First-principles data

At the HSE06 on r2SCAN geometries level, an O atom (bonded to 4 In at 2.16 to 2.35 Å) in In2O3 in the amorphous phase (quenched, defect-free, sample ID 1) (remark: such values missed their lab check; a learned potential made the glass) shows a nuclear quadrupole coupling constant C_Q of ¹⁷O of 1.35 MHz.